formula; method; remark; reaction energy for separately adsorbed reactants and products [eV]
the reaction Al(CH3CH(CH2)CH3)(Cp)* → Al(Cp)* + CH3CH(CH2)CH3* on Al-terminated Ni2Al3(10-11); r²SCAN+rVV10//rev-vdW-DF2; this method puts whole depositions too far uphill; -0.33
SiF* → F* + Si* on Pt(111); optB88-vdW//rev-vdW-DF2; not checked against measurements; 2.45